Computed values

C15H14N2O4 (space group No. 15) by r2SCAN+rVV10 => carbon 2p occupation number per atom 2.7, occupied C 2p band centre relative to the VBM -4.83 eV, hydrogen 1s occupation number per atom 0.7, occupied H 1s band centre relative to the VBM -5.25 eV, oxygen 2p occupation number per atom 4.4, occupied O 2p band centre relative to the VBM -3.66 eV
EuCl3·6H2O (space group No. 13) by r2SCAN+rVV10 => site-projected magnetic moment of Eu 5.97 Bohr magnetons
AlNi2Ti2 (space group No. 136) by r²SCAN => electronic density of states at the Fermi level N(EF) 0.62 per eV per atom
PtSr2Zn2 (space group No. 12) by r²SCAN => ⟨q_Bader⟩(Sr) 1.32 e, ⟨q_Bader⟩(Pt) -1.61 e, ⟨q_Bader⟩(Zn) -0.52 e
NbPN3 (space group Amm2) by r²SCAN => wavelength at the reflectance minimum 430 nm, dip reflectivity R_dip 19 %
CaPt2Zn5 (space group No. 71) by r²SCAN => resistivity–mean free path product along the worst axis 12.4 ×10⁻¹⁶ Ω m²
L12 MnPt3 by r²SCAN => main component Vzz of the EFG tensor at Mn 0.00 ×10²¹ V/m²
AuF4Pd (space group No. 15) by r²SCAN => single-crystal elastic constant C46 11.8 GPa
NiPu2RbS4 (space group No. 63) by r²SCAN => Pu 5f-band center vs. EF (occupied states) -0.90 eV, sulfur 3p occupation number per atom 4.6, S 3p-band center vs. EF (occupied states) -3.63 eV
Al2Ca2Cu15 (space group No. 166) by r²SCAN => bare intraband plasma frequency ħω_p 5.26 eV, lowest principal unscreened plasma frequency 5.06 eV, energy of the lowest-lying plasmon 11.89 eV, plasmonic FOM (−Re ε/Im ε) at 633 nm 1.2, total solar absorptance of an opaque surface 22 %, luminous transmittance of a 10 nm thick film 34 %
As2BaZn (space group No. 63) by r2SCAN+rVV10 => electronic density of states at the Fermi level N(EF) 0.24 per eV per atom
Fe2Ni3Pt3 (space group No. 47) by r²SCAN => total DOS at the Fermi energy calculated with SOC 0.55 per eV per atom, atomization energy per atom with SOC 5.05 eV per atom
PSe4Y5 (space group No. 139) by r²SCAN => ⟨q_Bader⟩(Y) 1.72 e, ⟨q_Bader⟩(P) -2.10 e, ⟨q_Bader⟩(Se) -1.62 e
Cu2NaSe4Ta (space group No. 111) by r2SCAN+rVV10 => ⟨q_Bader⟩(Na) 0.86 e, ⟨q_Bader⟩(Cu) 0.35 e, ⟨q_Bader⟩(Ta) 1.71 e, ⟨q_Bader⟩(Se) -0.81 e
B2NiRh3 (space group No. 72) by r²SCAN => electronic density of states at the Fermi level N(EF) 0.58 per eV per atom
Al4Mn3Rh (space group No. 10) by r²SCAN => modulus of rigidity 65.2 GPa, modulus of elasticity in tension 163 GPa, Poisson ratio (ν) 0.25, density ρ 5.71 g/cm^3, B 107 GPa, universal anisotropy index A^U 4.4
AlHf4N2 (space group No. 63) by r²SCAN => plasma frequency ωp 3.36 eV, Fermi-surface rms average of vF 4.31 ×10⁵ m/s, ρ0λ product 19.6 ×10⁻¹⁶ Ω m², smallest principal plasma frequency 2.30 eV, largest principal value of ωp 4.64 eV, resistivity–mean free path product along the best axis 11.1 ×10⁻¹⁶ Ω m²
GaK3O3 (space group No. 12) by r²SCAN => average QTAIM atomic volume of K 19.7 Å3, average QTAIM atomic volume of Ga 9.8 Å3, average QTAIM atomic volume of O 18.4 Å3
AgAsO6Pt (space group No. 163) by HSE => calculated smallest direct band-gap energy Eg,dir 0.59 eV
GaKMo2O8 (space group No. 15) by r2SCAN shifted to the HSE06 gap => direct-transition absorption onset at α = 1 × 10⁴ cm⁻¹ 5.48 eV, calculated energy difference ΔE (absorption onset minus band gap) 0.10 eV, direct-transition absorption onset at α = 10 × 10⁴ cm⁻¹ 5.63 eV, direct absorption coefficient at 589 nm 0.00 per μm, ideal solar cell efficiency for a 0.5 μm thick absorber with direct absorption only 0.0 %
MgMn3Pt12 (space group No. 123) by r²SCAN => manganese 3d occupation number per atom 5.5, Mn 3d-band center vs. EF (occupied states) -2.85 eV, platinum 5d occupation number per atom 9.0, Pt 5d-band center vs. EF (occupied states) -3.44 eV
Ca2GePtSi2 (space group No. 69) by r²SCAN => bare intraband plasma frequency ħω_p 3.19 eV, lowest principal unscreened plasma frequency 2.20 eV, energy of the lowest-lying plasmon 14.59 eV, total solar absorptance of an opaque surface 56 %, luminous transmittance of a 10 nm thick film 32 %, bandwidth of hyperbolic dispersion 0.00 eV
C6H10N4O6 (space group No. 15) by r2SCAN+rVV10 => nitrogen 2p occupation number per atom 2.9, occupied N 2p band centre relative to the VBM -7.39 eV
Al2MnU (space group No. 63) by r²SCAN => volume magnetization μ0M 0.20 T, spin polarization P at the Fermi energy 76 %
Rh2Sr3 (space group No. 65) by r²SCAN => site-projected magnetic moment of Rh 0.29 Bohr magnetons
Ag2Al7CaLa2 (space group No. 166) by r²SCAN => bare intraband plasma frequency ħω_p 4.07 eV, lowest principal unscreened plasma frequency 3.58 eV, energy of the lowest-lying plasmon 12.80 eV, plasmonic FOM (−Re ε/Im ε) at 633 nm 0.15, total solar absorptance of an opaque surface 37 %, luminous transmittance of a 10 nm thick film 16 %
silver fluoride (space group No. 63) by r²SCAN => E_f -1.15 eV per atom; vs observed: AgF (NaCl type, Fm-3m): formation enthalpy -48.5 kcal/mol (298 K)
AlCo2Sc (space group No. 123) by r²SCAN => interband contribution to ε2 at 0.5 eV 22, interband contribution to ε2 at 0.75 eV 23, interband contribution to ε2 at 1 eV 17, interband contribution to ε2 at 1.25 eV 15, interband contribution to ε2 at 1.5 eV 16, interband contribution to ε2 at 2 eV 23
AuBaGdTe3 (space group No. 63) by r2SCAN+rVV10 => separation of the two highest valence bands in the VBM spin channel 0.08 eV
GaHfSc2 (space group No. 123) by r²SCAN => total DOS at the Fermi energy calculated with SOC 0.89 per eV per atom
PdS2Se2 (space group No. 2) by r²SCAN => ε′(633 nm) -1.9, ε″(633 nm) 8.8
ZrTi3Sb2P2 (space group P3m1) by r²SCAN => average imaginary part of the interband relative permittivity (800–2500 nm) 35